Computed values

According to r²SCAN+rVV10, S1 Sb1 Sc1 Se2 (space group Pm) has a formation energy of -1.17 eV/atom.
At the DFT-PBEsol level, the (110) surface plane of Ga1 Pt2 Sb1 Zr2 (space group I$\bar{4}$2d) (8.8 Å film) shows a surface energy of 1.87 J/m2.